Compound; Case; Method; Remark; Result
Ru (0001), bare; "reaction C2H5S* + H2O → C2H6S + OH* at a full inhibitor layer of diethyl sulfide (bound by Et2S → C2H5S* + C2H5*; 2.5 per nm²), 1.57 nm² of surface per supercell"; rev-vdW-DF2//r2SCAN+rVV10; "r2SCAN+rVV10 missed its lab check on layers' densities and losses; the reference surface relaxed to a lower form"; "transition-state energy relative to the adsorbed state 1.05 eV; energy of the transition state with respect to the separated reactants 0.70 eV; reaction energy to the adsorbed products, relative to the separated reactants 0.63 eV; reaction energy from the separated reactants to the separated products 1.84 eV; desorption energy of the gaseous by-product 1.20 eV"
methylated amorphous SiO2 (a model of SiOCH), with 2.8 Si-CH3 and 1.4 OH per nm², carrying the product of O-H* + Mo(NMe2)4 → O-Mo(NMe2)3* + HNMe2; reaction Mo(NMe2)3* + H2 → MoH(NMe2)2* + HNMe2, 1.45 nm² of surface per supercell; r2SCAN+rVV10; "not checked against measurements; a bond of the adsorbed molecule is much longer than in the gas; one patch of a glass that a learned potential made; the reference surface isn't in its lowest form; the reference surface relaxed to a lower form; the slab may have a lower form"; transition-state energy relative to the adsorbed state 1.17 eV
4H-SiC(0001), with one OH on each top Si atom; tricarbonyl(2,3-dimethylbutadiene)ruthenium adsorbed, 0.98 nm² cell; r2SCAN+rVV10; "not checked against measurements; on the hexagonally stacked one of this polytype's two terraces"; E_ads of the molecule (negative = bound) -0.62 eV
(0001) surface of wurtzite CoO bearing 5.7 bridging OH groups per square nanometre, representing cobalt native oxide; "reaction Ru(PhEt)(Et-chd) → C16H21Ru* + H* (by C-H scission, and then H2O leaves to the gas, taking the surface's OH with it; Ru(PhEt)(Et-chd) = (1-ethyl-1,4-cyclohexadiene)(ethylbenzene)ruthenium), 1.40 nm² of surface per supercell"; r2SCAN+rVV10; not checked against measurements; "reaction energy to the adsorbed products, relative to the separated reactants -0.38 eV; reaction energy from the separated reactants to the separated products 0.79 eV; desorption energy of the gaseous by-product 1.17 eV"
OH-terminated amorphous Al2O3 (7.2 OH nm⁻²); "reaction [C6H6N]* + InMe3 → Me* + [C6H6N]InMe2 (InMe3 = trimethylindium) at a full inhibitor layer of aniline (bound by aniline + OH* → C6H6N* + H2O; 4.5 per nm²), surface cell area 1.11 nm², p = 10 Pa"; transition-state theory on optB88-vdW//r2SCAN+rVV10; "not checked against measurements; one patch of a glass that a learned potential made; the slab has a lower form; with estimated vibrations"; "log10 of the net rate per site in s⁻¹ at 150 °C, ignoring competing reactions -22.8; log10 of the net rate per site in s⁻¹ at 250 °C, ignoring competing reactions -19.1; log10 of the net rate per site in s⁻¹ at 350 °C, ignoring competing reactions -16.5"
Mo (110), bare; "reaction MoF6 → MoF5* + F* at a full inhibitor layer of butanethiol (bound by BuSH → C4H9S* + ½ H2; 5.9 per nm²), surface cell area 1.54 nm², p = 10 Pa"; transition-state theory on r2SCAN+rVV10; "not checked against measurements; each molecule is taken to wait as the bound ion; from a constrained structure, not a true saddle; the adsorbed precursor is ionized, so this holds only at about one per cell; the inhibitors move aside, over an unknown barrier; the top may be a constrained point on the way into the layer; with estimated vibrations"; "log10 of the attempt frequency for reaction from the adsorbed state in s⁻¹ at 400 °C 12.2; base-10 logarithm of the unimolecular rate constant from the adsorbed state in s⁻¹ at 400 °C 1.4"
amorphous HfO2 with 6.7 F per nm²; "reaction HfCl4 → HfCl4* (between the inhibitors) at a full inhibitor layer of aniline (bound by aniline → aniline*; 3.3 per nm²), less one molecule per cell,, 1.19 nm² cell, gas at 10 Pa"; transition-state theory on rev-vdW-DF2//r2SCAN+rVV10; "not checked against measurements; a lower path may exist; from a constrained structure, not a true saddle; one patch of a glass that a learned potential made; the product can fall back, so it assumes a further step that takes 1 s; the slab has a lower form; the top may be a constrained point on the way into the layer; with estimated vibrations"; "log10 of the net rate per site in s⁻¹ at 150 °C, ignoring competing reactions 3.0; log10 of the net rate per site in s⁻¹ at 250 °C, ignoring competing reactions -0.1; log10 of the net rate per site in s⁻¹ at 350 °C, ignoring competing reactions -2.3"
bare TiN(100); "reaction Ru(chd)(CO)3 → Ru(chd)(CO)2* + CO* (Ru(chd)(CO)3 = tricarbonyl(1,3-cyclohexadiene)ruthenium) at a full inhibitor layer of ethanol (bound by EtOH → C2H5O* + ½ H2; 6.7 per nm²), less one molecule per cell,, 1.78 nm² cell, gas at 10 Pa"; transition-state theory on rev-vdW-DF2//r2SCAN+rVV10; "not checked against measurements; an unconfirmed saddle; with estimated vibrations"; "Arrhenius activation energy of the reaction from the adsorbed state at 250 °C 1.90 eV; base-10 logarithm of the unimolecular rate constant from the adsorbed state in s⁻¹ at 250 °C -6.9; log10(k_rev/s⁻¹) at 250 °C 8.8; log10 of the gross forward rate per site in s⁻¹ at 250 °C, not corrected for the reverse reaction -16.5"
amorphous Si2N2O slab bearing NH2 (1.7 nm⁻²), OH (3.4 nm⁻²) and NH (3.4 nm⁻²); reaction O-H* + RuCp2 → O-Ru(C5H5)* + CpH (RuCp2 = bis(cyclopentadienyl)ruthenium), surface cell area 1.18 nm², p = 10 Pa; transition-state theory on HSE06-D3(BJ)//r2SCAN+rVV10; "not checked against measurements; its edge-sharing tetrahedra may be unusually reactive; one patch of a glass that a learned potential made; the slab has a lower form"; "−kB d ln k_des/d(1/T) of the gaseous product at 250 °C 1.41 eV; log10 of the rate coefficient for desorption of the gaseous product in s⁻¹ at 250 °C 5.3"
Cu (111), bare; "reaction [C5H9O2]* + Ru(tmm)(CO)3 → [C5H9O2]Ru(tmm)(CO)2* + CO (Ru(tmm)(CO)3 = tricarbonyl(trimethylenemethane)ruthenium) at a full inhibitor layer of pivalic acid (bound by tBuCOOH → C5H9O2* + ½ H2; 3.4 per nm²), surface cell area 1.48 nm², p = 10 Pa"; transition-state theory on optB88-vdW//r2SCAN+rVV10; "not checked against measurements; a higher saddle may lie on the way; an unconfirmed saddle; with estimated vibrations"; "log10 of the net rate per site in s⁻¹ at 150 °C, ignoring competing reactions -28.2; log10 of the net rate per site in s⁻¹ at 250 °C, ignoring competing reactions -23.0; log10 of the net rate per site in s⁻¹ at 350 °C, ignoring competing reactions -19.5"
Si(110) surface with each topmost Si atom capped by one hydrogen atom; RuO4 adsorbed, 1.25 nm² of surface per supercell; transition-state theory on optB88-vdW//r2SCAN+rVV10; "not checked against measurements; a lower, reacted state exists; an electron probably moves on adsorption"; "activation energy for molecular desorption from the Arrhenius equation at 250 °C 0.30 eV; common logarithm of k_des in s⁻¹ for the molecularly adsorbed species leaving intact at 150 °C 11.3; common logarithm of k_des in s⁻¹ for the molecularly adsorbed species leaving intact at 250 °C 12.0; common logarithm of k_des in s⁻¹ for the molecularly adsorbed species leaving intact at 350 °C 12.4; common logarithm of k_des in s⁻¹ for the molecularly adsorbed species leaving intact at 450 °C 12.7"
W (110), bare; "MoCl5 adsorbed on a full inhibitor layer of phenol (bound by phenol → C6H5O* + ½ H2; 2.7 per nm²), surface cell area 1.48 nm², p = 10 Pa"; transition-state theory on rev-vdW-DF2//r2SCAN+rVV10; "not checked against measurements; with estimated vibrations"; log10 θ_mol,eq (fractional, non-reactive) at 400 °C -2.7
a-MoO3 surface (4.1 OH nm⁻²) representing the native oxide of molybdenum; "reaction [C4H10O3P]* + Ru(tmm)(CO)3 → [C4H10O3P]Ru(tmm)(CO)2* + CO (Ru(tmm)(CO)3 = tricarbonyl(trimethylenemethane)ruthenium) at a full inhibitor layer of butylphosphonic acid (bound by BuPO3H2 + OH* → PC4H10O3* + H2O; 3.4 per nm²), less one molecule per cell,, surface cell area 1.46 nm², p = 10 Pa"; transition-state theory on rev-vdW-DF2//r2SCAN+rVV10; "not checked against measurements; a structure isn't fully relaxed; from a constrained structure, not a true saddle; its electronic state is in doubt; may be too low, as electrons probably enter the slab's coarsely sampled conduction band; one patch of a glass that a learned potential made; the reference layer relaxed to a lower form; with estimated vibrations"; "Arrhenius activation energy of the reaction from the adsorbed state at 250 °C 1.79 eV; base-10 logarithm of the unimolecular rate constant from the adsorbed state in s⁻¹ at 250 °C -4.1; log10(k_rev/s⁻¹) at 250 °C 7.0; log10 of the fraction of impinging molecules that react at 250 °C -17.4"
Pt (111), bare; tris(acetylacetonato)ruthenium adsorbed, 1.67 nm² of surface per supercell; rev-vdW-DF2//r2SCAN+rVV10; "this method missed its lab check on desorption; its electronic state is in doubt; the adsorbed molecule has a nearly broken bond"; E_ads of the molecule (negative = bound) -2.26 eV
amorphous Ta2O5 (4.7 OH·nm⁻²) following chemisorption of Ru(chd)(CO)3 as Ru(chd)(CO)2* + CO; reaction Ru(chd)(CO)2* + H2 → Ru(chd)(CO)2(H2) (which leaves the surface), surface cell area 1.27 nm², p = 10 Pa; transition-state theory on rev-vdW-DF2//r2SCAN+rVV10; "not checked against measurements; one patch of a glass that a learned potential made; the precursor's own reaction is doubtful; the saddle may be that of another motion; the slab has a lower form"; "log10 of the net rate per site in s⁻¹ at 150 °C, ignoring competing reactions -1.7; log10 of the net rate per site in s⁻¹ at 250 °C, ignoring competing reactions -0.6; log10 of the net rate per site in s⁻¹ at 350 °C, ignoring competing reactions 0.3; log10 of the net rate per site in s⁻¹ at 450 °C, ignoring competing reactions 0.9"
native-oxide model for ruthenium consisting of a disordered RuO2 layer on Ru(0001) with 3.8 OH per square nanometre; bis(cyclopentadienyl)dimethylhafnium adsorbed, 1.57 nm² of surface per supercell; optB88-vdW//r2SCAN+rVV10; "not checked against measurements; a lower, reacted state exists; its electronic state is in doubt; one patch of a glass that a learned potential made"; E_ads of the molecule (negative = bound) -1.61 eV
hydroxylated m-ZrO2(-111) slab carrying 4.5 bridging OH per nm²; "reaction C2H5O* + H2O → EtOH + OH* at a full inhibitor layer of ethanol (bound by EtOH + OH* → C2H5O* + H2O; 4.5 per nm²), 1.33 nm² of surface per supercell"; ωB97M-V//r2SCAN+rVV10; r2SCAN+rVV10 missed its lab check on layers' densities and losses; reaction energy to the adsorbed products, relative to the separated reactants -0.27 eV
β-Si3N4(0001) with 6.0 OH and 6.0 NH per nm², carrying the product of O-H* + MoCp2H2 → O-MoH(C5H5)2* + H2; H2 adsorbed, surface cell area 1.50 nm², p = 10 Pa; transition-state theory on r2SCAN+rVV10; "not checked against measurements; the slab has a lower form"; log10 θ_mol,eq (fractional, non-reactive) at 250 °C -7.5